Simulation summary

wurtzite-type Zn0.67Mg0.33O containing Sn at 2.08% of cation sites and charge-balancing cation vacancies at 2.08% of cation sites, σ = 0, monodomain, single SQS configuration, Zn30Mg16SnO48; r2SCAN+rVV10 (remark: linear only in small strains); clamped-ion elastic constant C33 282 GPa